First-principles data

## V2MoReS8, isolated sheet
PET-OMat-S (machine-learned potential) results
remark: doubtful
energy of mixing from Mo3ReS8 and V3ReS8 as such sheets: -15.42 meV/atom